Ni(i) in CuAu-I Ga0.5Al0.5As (ordered alloy) was studied in HSE06 hybrid DFT (remark: a lower state may be missing; this method missed its lab check), where its maximum stable charge state equals 1 e and its q_min (lowest stable charge state) equals 0.00 e.
Ce(W) in tungsten trioxide [P21/c] was studied in r2SCAN with HSE06 band edges (remark: a further charge may be stable; not checked against measurements), where its maximum stable charge state equals 2 e and its q_min (lowest stable charge state) equals -2 e.
Pd(i) in hafnon (hafnium silicate) was studied in r2SCAN with HSE06 band edges (remark: a lower state may be missing; a further charge may be stable), where its maximum stable charge state equals 4 e.
Mg(Zr) in zirconia [P42/nmc] was studied in r2SCAN with HSE06 band edges (remark: a further charge may be stable), where its maximum stable charge state equals 0.00 e.
Ca on In's site in bixbyite In2O3 [Ia-3] (on the 24d site with 6 O neighbours at a mean 2.19 Å) was studied in DD-RSH-CAM (remark: this method missed its lab check), where its maximum stable charge state equals 1 e and its q_min (lowest stable charge state) equals -1 e.
Li(i) in zinc-blende cadmium telluride was studied in HSE06 hybrid DFT (remark: a lower state may be missing; this method missed its lab check), where its maximum stable charge state equals 1 e and its q_min (lowest stable charge state) equals 0.00 e.
Al(i) in stibnite antimony trisulfide [Pnma] was studied in r2SCAN+rVV10 with HSE06 band edges (remark: a lower state may be missing; a further charge may be stable), where its maximum stable charge state equals 3 e and its q_min (lowest stable charge state) equals 1 e.
Nb(Al) in YAG (YAG) [Ia-3d] (lattice site of multiplicity 16 and Wyckoff letter a, bonded to 6 O, bond lengths averaging 1.92 Å) was studied in DD-RSH-CAM, where its maximum stable charge state equals 2 e.
Mn on Al's site in InAl3P4 [P-43m] (an ordered alloy) was studied in DD-RSH-CAM (remark: this method missed its lab check), where its maximum stable charge state equals 1 e and its q_min (lowest stable charge state) equals -1 e.
Si(S) in galena (lead sulfide) was studied in DD-RSH-CAM (remark: a further charge may be stable; this method missed its lab check), where its maximum stable charge state equals 0.00 e and its q_min (lowest stable charge state) equals -2 e.
Al(i) in monoclinic arsenic triselenide [P21/c] was studied in DD-RSH-CAM (remark: a lower state may be missing; a further charge may be stable; this method missed its lab check), where its maximum stable charge state equals 3 e and its q_min (lowest stable charge state) equals -1 e.
Interstitial Co in 2H-MoSe2 [P63/mmc] was studied in r2SCAN+rVV10 with HSE06 band edges (remark: a lower state may be missing), where its maximum stable charge state equals 1 e and its q_min (lowest stable charge state) equals -1 e.
Within r2SCAN+rVV10 with HSE06 band edges, Sn on Cd's site in Mg3CdTe4 [P-43m] (an ordered alloy) is found to have a maximum stable charge state of 2 e and a q_min (lowest stable charge state) of 0.00 e.
Within r2SCAN with HSE06 band edges, Ca(Hf) in ordered Hf0.5Zr0.5O2 [Cmmm] (remark: a further charge may be stable) is found to have a maximum stable charge state of 0.00 e and a q_min (lowest stable charge state) of -2 e.
Within DD-RSH-CAM, Y(Ge) in ordered GeSe0.75S0.25 [P-1] (ordered alloy, 2i site coordinated by 1 S and 2 Se, mean distance 2.53 Å) (remark: a further charge may be stable; this method missed its lab check) is found to have a maximum stable charge state of 1 e and a q_min (lowest stable charge state) of 0.00 e.
Ir on B's site in cubic BAs [F-43m] was studied in HSE06 hybrid DFT (remark: a charge may not be stable), where its maximum stable charge state equals 2 e.
Ce on B's site in BN [F-43m] was studied in DD-RSH-CAM (remark: not checked against measurements), where its maximum stable charge state equals 1 e and its q_min (lowest stable charge state) equals 0.00 e.
Within r2SCAN with HSE06 band edges, Mg(Al) in luzonite Ga0.75Al0.25As [P-43m] (ordered alloy) (remark: this method missed its lab check) is found to have a maximum stable charge state of 0.00 e and a q_min (lowest stable charge state) of -1 e.
N(i) in Aurivillius-phase strontium bismuth tantalate [Cmc21] was studied in HSE06 hybrid DFT (remark: a lower state may be missing; this method missed its lab check), where its maximum stable charge state equals 5 e and its q_min (lowest stable charge state) equals -3 e.
Within HSE06 hybrid DFT, Ir(Mg) in ordered Mg0.5Zn0.5O [Pmc21] (ordered alloy) (remark: a further charge may be stable) is found to have a maximum stable charge state of 3 e.
Pd(i) in cubic zinc telluride was studied in DD-RSH-CAM (remark: a lower state may be missing; a further charge may be stable; this method missed its lab check), where its maximum stable charge state equals 1 e and its q_min (lowest stable charge state) equals 0.00 e.
Hf(Mg) in ordered Mg0.125Zn0.875Se [F-43m] (ordered alloy) was studied in HSE06 hybrid DFT (remark: a further charge may be stable), where its maximum stable charge state equals 2 e and its q_min (lowest stable charge state) equals 0.00 e.
Within DD-RSH-CAM, Re(Li) in trigonal lithium niobate (remark: a further charge may be stable) is found to have a maximum stable charge state of 6 e and a q_min (lowest stable charge state) of 0.00 e.
Within HSE06 hybrid DFT, Pt(i) in silicon carbodiimide nitride [Aea2] (remark: a lower state may be missing; a further charge may be stable; this method missed its lab check) is found to have a maximum stable charge state of 2 e.